First-principles data

With MACE-MPA-0 (machine-learned potential), we obtain for Lu_La in 3R-LaCuO2 (site fraction 1/8) a substitutional energy of 0.0 eV. Calculations on Se_Ge in Zr3GeO8 (space group No. 121) (site fraction 1/4) with PBEsol yield a substitutional energy of 4.4 eV. With HSE06, we obtain for the (110) surface of zinc-blende BP (space group F-43m) (14.4 Å film) an electron affinity χ of 4.9 eV. Calculations on Au_Pd (6-fold site) in LuPdAl (space group No. 157) (site fraction 1/9) with BLYP (remark: doubtful: it includes the strain energy of another functional's geometry) yield a substitutional energy of 0.5 eV. With PBEsol, we obtain for Ca_Ga^{×} in BaCaPt2Ga2 (space group No. 164) (24 atoms per supercell, pure elements as reference) a defect formation enthalpy ΔHf of 0.9 eV. Calculations on Sb_Ag^{×} (site 5 of 6) in Ag11CuSn3Sb (space group No. 25) (32 atoms per supercell, pure elements as reference) with HSE06 (remark: doubtful: it includes the strain energy of another functional's geometry) yield a defect formation enthalpy ΔHf of 1.2 eV. With GFN1-xTB (tight binding), we obtain for V_C^{×} (next to 1 C) in Si2C (space group No. 10) (24-atom simulation cell) (remark: doubtful: it relaxed to a cell whose proportions differ from the given one's by over 8%) a density of states within about 0.4 eV of the Fermi energy of 0.271 states/eV per atom. With HSE06, we obtain for La5Pd2Al (space group No. 69) a density of states within about 0.4 eV of the Fermi energy of 0.863 states/eV per atom. With r²SCAN0, we obtain for Hf2C (space group No. 227) a computed largest spacing between adjacent energy levels near the Fermi level of 0.971 eV and a computed energy gap between occupied and unoccupied states of 0.971 eV. With SG4, we obtain for Sc4Cu3Ag3 (space group No. 38) a V/N of 17 A^3/atom. Calculations on the A-type Sm2O3(0001) surface (film thickness 5.8 Å) with r²SCAN yield an electron work function of 4.8 eV. When Sm2O3 (phase not stated) is measured, the work function is 2.8 eV (thermionic). With r²SCAN+SOC, we obtain for the (100) surface of Mg2IrSi2 (space group P4/mbm) (9.3 Å film) a density of states within about 0.2 eV of the Fermi energy of 0.387 states/eV per atom. Calculations on the CaLaNiCu(110) surface (space group No. 38) (film thickness 5.7 Å) with r²SCAN yield an electron work function of 2.5 eV. Calculations on Ge_Sn in Mg3RuPd2Sn3 (space group No. 189) (site fraction 1/9) with HSEsol yield a density of states within about 0.4 eV of the Fermi energy of 0.322 states/eV per atom. Calculations on the BaAgZn2(11-20) surface (space group No. 166) (film thickness 9.0 Å) with HSE06 yield a computed electronic band gap of 0.0 eV. Calculations on In substituting for Mg in Rb3MgH5 (space group I4/mcm) (1 in 4) with PBEsol yield a substitutional energy of 2.0 eV.